DFT results

## Al2Cu4MnSc (space group P4/mmm, #123)
r²SCAN results
Sc 3d electron count per atom (filled states): 2.1
occupied Sc 3d band center relative to the Fermi level: -2.34 eV
Mn 3d electron count per atom (filled states): 5.6
occupied Mn 3d band center relative to the Fermi level: -3.06 eV
Cu 3d electron count per atom (filled states): 9.7
occupied Cu 3d band center relative to the Fermi level: -3.57 eV

## In2S3 (space group R-3c)
r²SCAN results
single-crystal elastic constant C11: 132 GPa
single-crystal elastic constant C12: 74.1 GPa
single-crystal elastic constant C13: 54.7 GPa
single-crystal elastic constant C33: 121 GPa
single-crystal elastic constant C44: 22.5 GPa
single-crystal elastic constant C14: 1.2 GPa

## Al2Ir2NiZr3Mg (space group Amm2, #38)
r²SCAN results
optical dielectric constant (real part, 633 nm): 0.78
ε_2 at 633 nm: 26

## FeLiNaCl5 (space group C2/c, #15)
HSE06 results
calculated E_g^dir: 2.84 eV

## WHgBa2O6 (space group C2/m, #12)
r²SCAN results
Ba 5p electron count per atom (filled states): 5.9
centroid of the occupied Ba 5p PDOS (E_VBM = 0): -10.92 eV
Hg 5d electron count per atom (filled states): 9.9
centroid of the occupied Hg 5d PDOS (E_VBM = 0): -5.12 eV
W 5d electron count per atom (filled states): 3.1
centroid of the occupied W 5d PDOS (E_VBM = 0): -4.22 eV

## AgNaCl3 (space group R-3c, #167)
r²SCAN results
principal component of the electric field gradient at the sodium site: 0.98 ×10²¹ V/m²
Na quadrupolar asymmetry parameter η_Q: 0.00
magnitude of C_Q(Na): 2.47 MHz
highest ν_NQR(Na): 1.24 MHz
principal component of the electric field gradient at the silver site: -0.43 ×10²¹ V/m²
Ag quadrupolar asymmetry parameter η_Q: 0.00

## V4CrRu (space group Cmmm)
r²SCAN results
spectral position of the reflectivity minimum: 440 nm
reflectance at the dip minimum: 58 %

## Ti3VCo2 (space group P4/mmm)
r²SCAN results
average QTAIM charge of Ti: 1.09 e
average QTAIM charge of V: -0.58 e
average QTAIM charge of Co: -1.34 e

## PdSiTe4 (space group C2/m, #12)
HSE06 results
calculated band-gap energy: 0.00 eV

## Ni3Ga2Al (space group P4/mmm)
r²SCAN results
average QTAIM charge of Ni: -0.84 e
average QTAIM charge of Ga: 0.31 e
average QTAIM charge of Al: 1.89 e

## ZnRu5Y2B2 (space group P4/mbm, #127)
r²SCAN results
hyperbolic window width: 0.00 eV
mean imaginary part of the interband dielectric function from 800 to 2500 nm: 43

## C2H4N4 (space group Cc, #9)
HSE06 results
calculated E_g^dir: 6.77 eV
bandgap calculated with spin–orbit coupling (SOC): 6.77 eV

## Ga2Rh3Ti (space group Cmmm, #65)
r²SCAN results
shear modulus μ: 68.1 GPa
Young's modulus E: 184 GPa
Poisson coefficient: 0.35
ρ: 9.85 g/cm³
bulk modulus: 211 GPa
universal anisotropy index A^U: 1.8

## Ag2InAsTe4 (space group I-4)
r2SCAN+rVV10 results
minimum Ag–Te interatomic distance: 2.77 angstrom
minimum As–Te interatomic distance: 2.80 angstrom
minimum In–Te interatomic distance: 2.81 angstrom

## Nb4Zr (space group C2/m, #12)
r²SCAN results
ε_2^inter(0.5 eV): 159
ε_2^inter(0.75 eV): 56
ε_2^inter(1 eV): 31
ε_2^inter(1.25 eV): 23
ε_2^inter(1.5 eV): 17
ε_2^inter(2 eV): 14

## TcPdBr6 (space group C2/m, #12)
r2SCAN+rVV10 shifted to the HSE06 gap results
calculated E_onset − E_g: 0.35 eV
direct optical absorption onset E_onset at 10 μm⁻¹: 2.34 eV
direct-transition absorption coefficient α(589 nm): 1.3 per μm
ideal solar cell efficiency η (thickness L = 0.5 μm, direct absorption): 17.8 %